Calculated properties

Crystal	Space group	System	Theory	Remark	E_surf [J m-2]
Sr2YAg5S6	C2/m, no. 12	(10-1) surface	DFT-r2SCAN	perhaps lowered by a distortion	0.57
AcN	P63mc	(11-20) surface	r2SCAN+rVV10	-	0.88
TaZn3	Pm-3m	(111) surface	DFT-r2SCAN	-	2.18
Sc6Pd7Al16	Fm-3m, no. 225	(110) surface	r2SCAN+rVV10	-	1.65
orthorhombic PdSn	-	(011) surface	DFT-r2SCAN	-	0.98
Ti4ZnGa3	Fmmm	(102) surface	DFT-r2SCAN	-	1.73
InSb15Br48	Cm, no. 8	(11-1) surface	r2SCAN+rVV10	-	0.17
Ag2GeTeSe2	Imm2	(121) surface	r2SCAN+rVV10	-	0.40
Ta3Fe8Ga	P3m1, no. 156	(01-11) surface	DFT-r2SCAN	-	2.62
Tl2CdBr2Cl2	Ama2, no. 40	(211) surface	r2SCAN+rVV10	perhaps lowered by a distortion	0.28
MgAg2Cd2	C2/m, no. 12	(11-2) surface	DFT-r2SCAN	-	0.75
InSnBi	Pnma, no. 62	(203) surface	r2SCAN+rVV10	-	0.43
Hf6CN	P-31c	(10-11) surface	DFT-r2SCAN	-	2.30
La3Ga4Ge4	Immm, no. 71	(107) surface	r2SCAN+rVV10	-	0.69
Ni3B	Pnma, no. 62	(001) surface, no spin	DFT-PBEsol	-	2.69
Ba7VO2(O2)7	Cm	(20-1) surface	DFT-r2SCAN	may be polar	0.30